Calculated properties

amorphous Ta2O5 with 4.7 OH per nm², reaction O-H* + HfCpCl3 → O-Hf(C5H5)Cl2* + HCl (HfCpCl3 = trichloro(cyclopentadienyl)hafnium), 1.27 nm² cell / rev-vdW-DF2//r2SCAN+rVV10 (remark: not checked against measurements; one patch of a glass that a learned potential made; other bonds change too; the slab has a lower form) / energy of the adsorbed products relative to the separated reactants: -1.14 eV / ΔE_rxn (separated reactants → separated products): -0.67 eV / energy of desorption of the volatile product: 0.48 eV
reaction CH2CH* + O* → C2H2* + OH* on the Co(0001) surface / r2SCAN+rVV10//rev-vdW-DF2 (remark: not checked against measurements) / Δ_rE for separately adsorbed species: -0.81 eV